Calculated properties

BiInSb6Te12 (P1) was studied in HSE06+D3(BJ), where its calculated largest eigenvalue gap in the neighborhood of the Fermi level equals 0.415 eV and its calculated HOMO-LUMO energy gap ΔEHL equals 0.415 eV.
Within GGA-PBEsol, Tl incorporated on the Hg sublattice (Tl(Hg)) in Rb6HgS4 (P6_3mc) (1 in every 4 substituted) (remark: doubtful: the moment doesn't fit the electron count, so bands are partly filled on this k-mesh) is found to have a net μ_spin per cell of 0.778 μ_B and a largest single-site spin moment (m_max) of 0.129 μ_B.
the Ag2PdSn(11-20) surface (P-6m2) (6.0 Å slab) was studied in HLE17, where its work function Φ equals 4.83 eV.
the ScTlGeBr6(11-20) surface (P312) (14.0 Å slab) was studied in r2SCAN+D3(BJ)-ATM+SOC, where its conduction band minimum below the vacuum level equals 3.68 eV.
TiGaO3 (R3c) was studied in HSE, where its total magnetic moment per atom equals 0.20 μB per atom.
The (110) surface of Hg2SeTe (I-42d) (9.0 Å film) was studied in r²SCAN, where its calculated minimum direct band gap equals 0.910 eV.
Within mBJ, a neutral Al-on-Sr antisite defect (Al(Sr)) in SrAlSiN3 (P2_1) (48-atom simulation cell) is found to have a net μ_spin per cell of 1 μ_B and a largest single-site spin moment (m_max) of 0.164 μ_B.
Within r²SCAN, Ga incorporated on the Ni sublattice (Ga(Ni)) (site 2 of 5) in Fe4Co2PtNi9 (Pmmm) (11.1% Ga substitution) is found to have a unit cell dimension a of 3.623 angstrom, a cell length b of 3.642 angstrom, a c-axis length of 13.87 angstrom, an average bond length at the dopant site (12 nearest neighbors) of 2.523 angstrom and a per-atom volume change ΔV/V0 of 1.688 %.
A neutral As-on-Al antisite defect (As(Al)) (site 5 of 5) in Al5As3Sb2 (R3m) (40-atom supercell, referenced to the pure elements) was studied in mBEEF (remark: doubtful: it includes the strain energy of another functional's geometry), where its formation energy E_f equals 2.22 eV.
Within SevenNet-l3i5 (machine-learned potential), Ti4IrCu (P4/mmm) is found to have a single-crystal elastic constant C44 of 56.29 GPa, a νH of 0.374, a longitudinal sound velocity vl (polycrystalline) of 4.940 km/s, an isotropic aggregate VS of 2.213 km/s and a Debye temperature from elastic constants of 296.6 K.
A neutral Te self-interstitial (Te(i)) in Be5Zn5S8Te2 (Cm) (40-atom supercell, referenced to the pure elements) was studied in r²SCAN, where its formation energy E_f equals 4.54 eV.
Within HSEsol+SOC, a (100) film of Hf5In2 (about 13 Å thick ({211} on the underlying cubic axes)) is found to have a work function Φ of 3.75 eV.